Crystal, Space group, Functional, Mass density [g/cc], Mean nearest-neighbour (NN) spacing [Å], Unit-cell parameter a [Å], Lattice constant c [Å], Average distance between In and its 13 nearest neighbours [Å], Average distance between Hg and its 13 nearest neighbours [Å]
Zn4InHg3Al4, I4mm, DFT (r2SCAN), 7.987, 2.659, 5.747, 13.67, 3.162, 3.165